Computed values

Within r²SCAN shifted to the HSE06 gap, Tl2AgZnF6 (I4/mmm) is found to have a n(E ⊥ c) at 589 nm of 2.34 and a refractive index along the c axis at 589 nm of 1.90. monoclinic cesium rubidium mercury bromide CsRbHgBr$_{4}$ (P2$_{1}$/m) was studied in r²SCAN+rVV10 shifted to the HSE06 gap, where its principal refractive index at 589 nm (42° from a) equals 1.85, its index of refraction along b at a wavelength of 589 nm equals 1.88 and its 589 nm refractive index for polarization 21° off the c-axis equals 1.89. monoclinic lithium niobium oxide Li$_{2}$Nb$_{4}$O$_{11}$ (C2/m) was studied in r²SCAN+rVV10 shifted to the HSE06 gap, where its index of refraction along b at a wavelength of 589 nm equals 1.98, its principal refractive index at 589 nm (23° from a) equals 2.03 and its 589 nm refractive index for polarization 66° off the c-axis equals 2.14. tetragonal Tl$_{2}$ZnGeTe$_{4}$ (I-42m) was studied in r²SCAN+rVV10 shifted to the HSE06 gap, where its n(E ⊥ c) at 589 nm equals 3.94 and its refractive index along the c axis at 589 nm equals 4.96.